Calculated properties

At the GGA-PBE level, YSc$_2$AlN$_4$ in P2/m, no. 10 (remark: doubtful: the cell and its end members may not have kept one structure) shows a mixing energy relative to YSc$_3$N$_4$ and YAl$_3$N$_4$ in the Cmmm structure of 76.15 meV/atom.